When substitutional Se on the As site adjacent to a vacant Ga site in zinc blende GaAs (charge 0, spin 1, about Cs symmetry, nucleus: As with 3 Ga at 2.44 to 2.47 Å, 3.63 Å from the atom with the most spin) is calculated with HSE06 hybrid DFT (remark: the ground state is unsure; the isotropic part lacks core polarization; in a test radical the isotropic part was over 25% off the all-electron value), the ⁷⁵As isotropic hyperfine coupling constant a_iso is 249 MHz and the ⁷⁵As anisotropic HFCC (A∥ − A_iso)/2 is 38.7 MHz.
When substitutional Zn on the In site adjacent to F in an interstitial position in bixbyite In2O3 (Ia-3, cubic) (charge -1, spin 1/2, on the In site with 6 O at a mean 2.18 Å, about C1 symmetry, nucleus: O with 1 Zn at 2.01 Å and 2 In at 2.20 to 2.27 Å, with the most spin) is calculated with HSE06 hybrid DFT, the isotropic ¹⁷O hyperfine constant A_iso is -52.5 MHz, the anisotropic part b of the ¹⁷O hyperfine interaction (A∥ = a_iso + 2b) is -130 MHz, the quadrupolar coupling constant χ of oxygen-17 is -13.6 MHz, the electric field gradient asymmetry parameter is 0.08, the local spin population from Voronoi analysis is 0.873 electrons and the l = 0 projected spin population in the atom's PAW sphere is 0.013 electrons.
We ran r2SCAN+rVV10 on the reaction CH2CH(CH3)2* → H* + CH2C(CH3)2(g) (β-hydride elimination; the group's β H atom goes to the Ge atom that bore the alkyl) at the two atoms of one dimer (Ge-CH2CH(CH3)2 and Ge-H) on H-terminated Ge(001)-(2×1) except at the reaction site (slab model with a 2.56 nm² lateral cell) (remark: not checked against measurements) and found that its energy barrier is 2.95 eV and its reverse activation barrier measured from the adsorbed final state is 1.79 eV.
When the gas-phase ion-pair formation e⁻ + Rh(NMe2)2 → Rh(NMe2)⁻ + NMe2⁺ (rearranged) + e⁻ is calculated with r2SCAN-D4//ωB97X-D3(BJ) (remark: not checked against measurements), the thermodynamic threshold energy at 0 K is 7.97 eV.